Calculated properties

* ordered Hf0.5Zr0.5S1.25Te0.75, As substitutional on S (AsS) (site 3 of 5) in a sheet, 1 in 15: MACE-MPA-0 (machine-learned potential) substitution energy 2.17 eV
* ordered LiIn0.5Ga0.5Se2 (#82), neutral Ga on the Li site (GaLi) (site 1 of 2), 40-atom cell, from the pure elements: r2SCAN defect formation energy 3.27 eV
* Rb2TiCl4Br2(101) (#139), 11.7 Å film: HISS ionization energy 7.72 eV
* Y2MnPt3Al4 (#115), neutral Pt vacancy (VPt) (5-fold site), 30-atom cell: r2SCAN mean outward shift of the defect site's first shell of neighbours -0.053 Å, largest shift of a host atom 0.099 Å
* Pd3Au3Ag3InSn5 (R3): r2SCAN+SOC density of states within about 0.4 eV of the Fermi level 0.281 states/eV per atom
* Si4C (#44): GFN1-xTB (tight binding) density of states within about 0.4 eV of the Fermi level 0.081 states/eV per atom
* Pd2Al (Pnma): PBEsol density of states within about 0.4 eV of the Fermi level 0.357 states/eV per atom
* IrPdZnSn (I-4m2): HSE06 (remark: doubtful: it includes the strain energy of another functional's geometry) energy of formation -0.45 eV/atom
* WV3SeTe7 (#160), neutral Se on the Te site (Se_{Te}) (site 7 of 7), 36-atom cell, from the pure elements: r2SCAN+rVV10 defect formation energy -0.64 eV
* YAlC (#63): HSE06 (remark: doubtful: it includes the strain energy of another functional's geometry) energy of formation -0.51 eV/atom
* Co2NiAl3(101) (#123), 10.7 Å film: HSE06 theoretical band gap 0.00 eV
* In3Al3P4As2 (P3m1), S substituting for P (site 4 of 4), 1 in 12: LDA (remark: doubtful: it includes the strain energy of another functional's geometry) substitution energy -0.01 eV
* Rb2CdZn2S4(010) (#12), 5.8 Å film: HSE06 mean distance to the nearest neighbour 2.527 Å, distance between the film's outermost nuclei 4.556 Å, shortest distance between two atoms 2.147 Å
* Y3MnAlPS6 (#1), far pair: MACE-MPA-0 (machine-learned potential) (remark: not the ground state) interaction energy of the pair (negative for attraction) 0.073 eV
* Sc2CdSe4 (#141), Mn substitutional on Sc (MnSc), 1 in 8: PBEsol+DMFT largest lasting moment of a d shell in the paramagnet 4.195 μB, largest instantaneous moment of a d shell 4.293 μB
* Fr2Na3Br5 (#12): HSE06 shortest distance between two atoms 2.890 Å
* Mg3Cd4S4Se3 (P1), neutral Se vacancy (next to 3 Cd and 1 Mg), 28-atom cell: LDA theoretical widest gap near the Fermi level 1.391 eV, theoretical gap between filled and empty levels 1.391 eV
* Sc6Al2O(111) (#225), 10.1 Å film: HSE06 density of states within about 0.2 eV of the Fermi level 0.817 states/eV per atom
* Co3RuNi4Si4 (#6): PBEsol volume 10.8 Å³/atom
* RhSbO4 (#109): MACE-MPA-0 (machine-learned potential) energy of formation -1.28 eV/atom
* BaMgAgGa (#160), neutral Ba self-interstitial (Ba_{i}), 32-atom cell: HISS density of states within about 0.4 eV of the Fermi level 0.472 states/eV per atom
* UNiSn (F-43m), Zn substituting for Ni, 1 in 8: r2SCAN (remark: doubtful: the cells may be in different spin or electronic states, so their differences needn't come from the stated change) density of states within about 0.4 eV of the Fermi level 1.028 states/eV per atom
* HfZr3P4 (Pm-3m), neutral Zr vacancy, 32-atom cell: HISS density of states within about 0.4 eV of the Fermi level 0.357 states/eV per atom
* MnNiS4 (#74): PBEsol (remark: not the ground state) energy of formation -0.44 eV/atom
* HfCoGe2 (#129): PBEsol density of states within about 0.4 eV of the Fermi level 0.541 states/eV per atom
* half-Heusler TiNiGe (F-43m): MACE-MPA-0+D3(BJ) (machine-learned potential) shear modulus (Hill average) 70.49 GPa, Young's modulus (Hill average) 182.7 GPa, elastic constant C11 227.4 GPa, elastic constant C12 109.9 GPa, elastic constant C44 79.61 GPa, Poisson's ratio (Hill average) 0.296
* 3R-Lu2CCl2, nanosheet, 2 layers: PBEsol+D3(BJ) ionization energy 5.73 eV
* BaSrBiF2(100) (#107), 6.2 Å film: SevenNet-0 (machine-learned potential) surface energy 0.31 J/m2
* Ti2NiAl(100) (#139), 10.3 Å film: HSEsol theoretical band gap 0.00 eV
* Mg3Pd4Al2 (#164), neutral Al on the Pd site (AlPd) (8-fold site), 36-atom cell, from the pure elements: AM05 (remark: doubtful: it includes the strain energy of another functional's geometry) defect formation energy 1.42 eV
* CaRhBi (Pnma), (110) surface, 7.9 Å film: HSE06 density of states within about 0.2 eV of the Fermi level 0.580 states/eV per atom
* Mo2WMn6Si3 (#12): PBEsol volume 11.8 Å³/atom